DFT results

According to r2SCAN, Ir replacing Ga (IrGa) in cubic ordered Ga0.875Al0.125As in F-43m (ordered alloy, Wyckoff position 4a, coordinated by 4 As at an average distance of 2.46 Å) (remark: the spin is unsure) has a unpaired electrons (charge +2) of 0.0, a unpaired electrons (charge +1) of 1, a unpaired electrons (charge 0) of 0.0, a unpaired electrons (charge -1) of 1, a local moment on the Ir atom (charge +1, in its PAW sphere) of 0.41 μB and a local moment on the Ir atom (charge -1, in its PAW sphere) of 0.42 μB. At the rev-vdW-DF2 level, the band of the O-H stretch of weakly hydrogen-bonded OH bonded to Si (the lower in wavenumber of 2 such; one mode per cell) at the reacting site after the step Hf-O-H* + AlMe3 → Hf-O-AlMe2* + CH4 (earlier: HfCl4 binds at O-H and loses Cl as HCl, then H2O replaces the grafted group's Cl with OH, releasing HCl (three times)) on low-cristobalite SiO2(101) (single-silanol coverage: 4.9 nm⁻²) (computational cell 1.6 nm² in area) (remark: not checked against measurements; the product may have lower forms) shows an infrared intensity (per cell, field normal to the surface) of 150 km/mol. At the r2SCAN level, the Mg–N complex (MgZr–NO) in monoclinic zirconia (defect charge +3, O site with CN = 3, host d(O–Zr) = 2.05–2.16 Å) (remark: such values missed their lab check) shows an initial-state O 1s binding-energy shift from the perfect crystal (one atom 4.1 Å from the defect's centre) of 0.41 eV, an initial-state O 1s binding-energy shift from the perfect crystal (one atom 4.9 Å from the defect's centre) of 0.86 eV and an initial-state O 1s binding-energy shift from the perfect crystal (one atom 5.4 Å from the defect's centre) of 0.75 eV. At the r2SCAN+rVV10 level, an S atom (in a molecule with no bond to the surface; bonded to 3 O and C) of intact adsorbed MeSO3H on am-HfO2 with a surface OH concentration of 6.7 per nm² (adsorbate coverage of 0.84 per nm²) (remark: one small patch, and a learned potential made the glass; at best metastable, as a reacted form is lower) shows a shortest bond length S-O of 1.43 Å, a longest bond length S-O of 1.56 Å, a bond length S-C of 1.77 Å and a height above the adsorbate-free surface's top heavy atom of -0.1 Å. According to HSE06, Ir on Ga's site in GaAl7N8 in Cm (an ordered alloy) has an emission width at 300 K (electron capture at charge +1) of 0.61 eV. At the HSE06-D3(BJ)//r2SCAN+rVV10 with a ωB97M-V cluster correction level, the reaction Si-H* + AlMe2Cl → Si-Me* + AlHMeCl (ligand's swap with surface hydrogen) on hydrogen-passivated Si(100)-2×1 surface with one H bonded to each dimer Si atom (simulation box cross-sectional area: 1.18 nm2) (remark: not checked against measurements) shows an activation barrier (from the adsorbed state) of 1.20 eV, a transition-state energy (relative to the separated reactants) of 0.56 eV, a reverse barrier (from the adsorbed products) of 1.11 eV and an overall barrier (largest rise from any state to a later one, desorption included) of 1.20 eV. According to r2SCAN with HSE06 band edges, Fe replacing Zr (FeZr) in orthorhombic perovskite lead zirconate in Pbam (chemical potentials referenced to the elemental phases) (remark: not checked against measurements) has a formation energy with Fermi level in mid gap of 6.49 eV and a most stable charge with Fermi level in mid gap of -1 e. At the r2SCAN+rVV10 level, the band of the O-H stretch of OH bonded to two Al (the higher in wavenumber of 2 such; 2 modes per cell) at the reacting site before the step O-H* + HfBr4 → O-HfBr3* + HBr on hydroxyl-covered (0001) face of alpha-Al2O3 with 15.3 bridged OH groups/nm² (computational cell 1.4 nm² in area) (remark: not checked against measurements) shows an infrared intensity (per cell, field normal to the surface) of 25 km/mol. According to rev-vdW-DF2, TaCp adsorbed on Si-terminated TaSi2(10-12) precovered with 11.8 Si per nm² (1.53 nm² cell) (remark: this method missed its lab check on clean surfaces) has a formation energy (against Ta(s), CH4(g) and H2(g)) of 3.11 eV and a change in adsorption energy from the clean surface (positive if weaker) of -0.48 eV. According to r2SCAN, a Zn atom (bonded to 4 O at 1.96 to 2.16 Å) in amorphous Ga-Zn-O with Ga:Zn = 2:1 (quenched structure 4, no defects) (remark: such values missed their lab check; a learned potential made the glass; the sign means little, as η is near 1) has a quadrupole coupling C_Q of ⁶⁷Zn of 17.2 MHz and a field-gradient asymmetry η of 0.95. At the r2SCAN+rVV10 on r2SCAN geometries level, (10-10) cleavage through a layer of substitutional Zn on Al sites in hexagonal aluminum nitride in P6_3mc (wurtzite, 1.62 Zn atoms/nm² (1 per 4 primitive surface cells), charge-neutral supercell, cleaved across an interlayer spacing of 1.79 Å, both faces terminated by Al and N) (remark: not checked against measurements) shows a change in the rigid work of separation per Zn atom (from the pure crystal's) of -1.69 eV, a peak traction (in rigid separation, estimated at r2SCAN's peak opening) of 42.9 GPa and a relative change in the peak traction (from the pure crystal's, estimated at r2SCAN's peak opening) of -5.4 %. According to ωB97M-V/SMD//B3LYP-D4, the first transition state in the aqueous cleavage of the In-O bond of In(OH)2(H2O)-OIn(OH)2(H2O) (a cluster model of In2O3) by Cl⁻ (3 further explicit waters, etchant at 1 mol/L, a path on which the metal first binds the new group; at this point: In-Cl forms) has a In-O Wiberg bond order (bond to the leaving group) of 0.42 and a In-Cl Wiberg bond order (forming bond) of 0.15. According to rev-vdW-DF2, the reaction TiI4(g) + 2 SiHCl3(g) + 4 H2(g) → TiSi2(s) + 6 HCl(g) + 4 HI(g) (remark: this method missed its lab check, putting depositions too far uphill) has an electronic reaction energy of 7.24 eV, a reaction free energy with each gas at 1 bar (200 °C) of 5.10 eV, a reaction free energy with each gas at 1 bar (300 °C) of 4.69 eV and a reaction free energy with each gas at 1 bar (400 °C) of 4.27 eV. According to HSE06-D3(BJ)//r2SCAN+rVV10, the reaction ZrI* + F* + SiI4(g) → ZrI2* + SiFI3(g) at the added Zr atom (originally bonded to 6 F) on β-ZrF4(100) with one extra ZrF4 unit (periodic surface cell, 1.54 nm² in area) (remark: not checked against measurements) has a reaction energy of the ligand's uptake of -0.16 eV. According to PBEsol ΔSCF on HSE06 geometries, a Si atom (bonded to 1 H at 1.55 Å, 1 O at 1.73 Å and 3 Si at 2.41 to 2.46 Å; bonded to the added H; 0.6 Å into the Si from the interface) at interstitial H (charge -1; 0.3 Å into the Si from the interface) in a stack of SiO2 film on the Si(110) substrate (remark: atoms' shifts narrowly missed their lab check; one small model of the interface; the frozen core made Si's shifts 12% too large in test molecules) has a core-level Si 2p binding-energy shift (relative to the same atom without the defect) of -0.77 eV, an initial-state part of the Si 2p shift (relative to the same atom without the defect) of -0.76 eV and a final-state (screening) part of the Si 2p shift (relative to the same atom without the defect) of -0.01 eV. At the LDA on rescaled PBEsol geometries level, the (650) facet of cubic rhodium in Fm-3m (vicinal to (110), no surface reconstruction) (remark: not checked against measurements) shows a surface energy of 3.16 J/m². According to r2SCAN, a Ga atom (bonded to 4 O at 1.82 to 1.88 Å) in amorphous phase of In-Ga-Zn-O with 1:2:1 cation stoichiometry (quenched structure 5, no defects) (remark: such values missed their lab check; a learned potential made the glass) has a quadrupole coupling C_Q of ⁷¹Ga of 16.4 MHz and a field-gradient asymmetry η of 0.49. According to ωB97X-D3(BJ), the gas-phase silylation Ni(Me-amd)2 + SiH4 → Ni(Me-amd)(SiH3) + HMe-amd (HMe-amd: N,N'-dimethylacetamidine, Me-amd: N,N'-dimethylacetamidinate) has an activation entropy at 298 K and 1 bar (from separated reactants, singlet path) of -153.5 J/(mol K) and a zero-point contribution to the activation enthalpy (from separated reactants, singlet path) of 4.0 kJ/mol. According to r2SCAN on HSE06 geometries, the Ti–O complex (Ti_{Si}–O_{i}) in 4H-silicon carbide in P6_3mc (4H polytype, charge -1, spin 1/2, on the quasi-cubic site of Si, about Cs symmetry, nucleus: C with 4 Si at 1.87 to 1.89 Å, 3.5 Å from the atom with the most spin, mean of 2 alike) (remark: this charge is never the stable one; sensitive to the k-mesh; in a test radical the isotropic part was over 25% off the all-electron value) has an isotropic ¹³C hyperfine coupling a of 25.0 MHz and an axial ¹³C hyperfine coupling b (A∥ = a + 2b) of 0.80 MHz. At the r2SCAN+rVV10 level, Mg replacing Bi (MgBi) in monoclinic BiSbTe3 in P2/m (ordered alloy) shows a Bader charge of the Mg atom (defect charge -1) of 1.62 e. At the RPBE on rescaled PBEsol geometries level, the solute element Pb at the (111)-oriented free surface of cubic copper in Fm-3m (unreconstructed stepped (332) slab, type-B close-packed step edge with a triangular microfacet, terraces 11.7 Å across, 7.6 Å of step per Pb impurity, with Pb on an outermost-layer Cu site at the centre of the terrace taken as zero) (remark: not checked against measurements; sensitive to the k-mesh) shows a site energy (in place of a step-edge Cu atom) of -0.33 eV, a site energy (in place of a top-layer Cu atom at the step's foot) of 1.19 eV, a site energy (attached to the step as an adatom, with the extra Cu atom at the bulk's energy) of -0.17 eV and a site energy (as an adatom on the terrace, with the extra Cu atom at the bulk's energy) of 0.26 eV. According to harmonic transition-state theory on RPBE//rev-vdW-DF2, the reaction Ni(tmeda)Cl* + Al(C2H5)3Cl* → Ni(tmeda)(C2H5)Cl* + Al(C2H5)2Cl* on Al-terminated Ni2Al3(10-11) (tmeda: tetramethylethylenediamine) (remark: a bond is so stretched that an adsorbate may be little more than its pieces; a pose with a barely broken bond is lower; the path may rise further; only an estimate, as no saddle converged) has a log10 of the backward rate constant in s⁻¹ (300 °C, per site at unit coverages) of 1.7. According to HSE06, carbon substituting for oxygen together with added hydrogen near the amorphous HfO2/amorphous InGaZn4O7 interface (depth in a-HfO2 = 0.2 Å, relative to interface 1) (remark: one site in one model; includes a wider rearrangement of the stack; an unsure charge correction; its depth differs with its charge; the passivant doesn't stay bonded at the defect; not checked against measurements) has a binding energy (positive if bound) relative to interstitial H 5.8 Å into the amorphous InGaZn4O7 (Fermi level at the VBM of amorphous InGaZn4O7) of -0.19 eV and a binding energy (positive if bound) relative to interstitial H 5.8 Å into the amorphous InGaZn4O7 (Fermi level at mid-gap of amorphous InGaZn4O7) of -0.19 eV. According to RPBE//r2SCAN+rVV10, the etch reaction BaF2(s) + 2 H2(g) → BaH2(g) + 2 HF(g) of bulk crystalline BaF2 in Fm-3m (remark: only r2SCAN+rVV10 has a lab check's verdict) has an overall reaction energy per atom removed of 7.44 eV.